Computed values

Compound & Case & Method & Remark & net Ni atom uptake per ALD cycle at 100 °C [atoms/nm²] & net Ni atom uptake per ALD cycle at 200 °C [atoms/nm²] & net Ni atom uptake per ALD cycle at 300 °C [atoms/nm²] & net Ni atom uptake per ALD cycle at 400 °C [atoms/nm²] \\
\hline
thermal ALD of Ni on Ni(111) from Ni(N,N′-dimethylacetamidinate)2, then CH₃CH₂OH & doses: 10 Pa for 2 s then 100 Pa for 10 s, with 5 s purges, Me-amd: N,N'-dimethylacetamidinate & a mean-field microkinetic model on RPBE//rev-vdW-DF2 (worse than guessing on published processes) & this model missed its lab check; the model has no sink for the precursor's carbon, so any that stays limits growth; no growth of Ni; that may be false, as this functional puts deposition too far uphill & 0.00 & 0.00 & 0.00 & 0.00 \\